Simulation summary

When Ga₃Hf₂Ir₃Mg₃Ti (space group Imm2) ((001) biaxial strain, ε∥ = +3.6%, ε⊥ = 0) is calculated with r²SCAN, the calculated VBM–CBM gap is 1.03 eV.
When Ba₂GeSi (space group Amm2) is calculated with r²SCAN, the V/N is 32.3 Å³ per atom.
We ran r2SCAN+D3(BJ)-ATM on AgAlBrCl₃ (space group P1) and found that its orientationally averaged electronic relative permittivity εr,∞ is 2.739 and its direction-averaged n(0) is 1.655.
When AgBO₂ (space group I4̄2d) is calculated with r²SCAN, the V/N is 9.2 Å³ per atom.
We ran r²SCAN on intermetallic AgCu₄ (space group I4/m) and found that its V/N is 12.6 Å³ per atom.
We ran PET-OMAD-S (machine-learned potential) on the strontium yttrium ruthenium germanide SrYRu₂Ge₂ (space group P4mm) and found that its enthalpy of formation is -0.59 eV per atom.
When the indium hafnium oxide In₄HfO₈ (space group C2/m) is calculated with r²SCAN, the enthalpy of formation is -2.19 eV per atom.
When As₂O₃ (space group Fdd2) is calculated with r²SCAN, the min. optical phonon freq. at Γ (imag. as negative) is 42.92 1/cm, the orientationally averaged electronic relative permittivity εr,∞ is 3.179 and the direction-averaged n(0) is 1.783. When As2O3 (cubic, Fd-3m) is measured, the refractive index is 1.7537 (single crystal, at 589 nm, 298 K).